Calculated properties

CuTi$_{3}$C (Pm$\bar{3}$m, no. 221) / r2SCAN meta-GGA / Bader partial charge averaged over Ti sites: 1.37 e / Bader partial charge averaged over Cu sites: -1.75 e / Bader partial charge averaged over C sites: -2.37 e
Zn$_{2}$AuPd (P4/mmm, no. 123) / r2SCAN meta-GGA / Bader partial charge averaged over Pd sites: -0.48 e / Bader partial charge averaged over Au sites: -0.62 e / Bader partial charge averaged over Zn sites: 0.55 e
PtRh$_{3}$Y$_{2}$ (R$\bar{3}$m, no. 166) / r2SCAN meta-GGA / Bader partial charge averaged over Y sites: 1.68 e / Bader partial charge averaged over Rh sites: -0.75 e / Bader partial charge averaged over Pt sites: -1.12 e
Ta2PtAl (P4mm) / r2SCAN meta-GGA / Bader partial charge averaged over Ta sites: 0.21 e / Bader partial charge averaged over Pt sites: -1.72 e / Bader partial charge averaged over Al sites: 1.30 e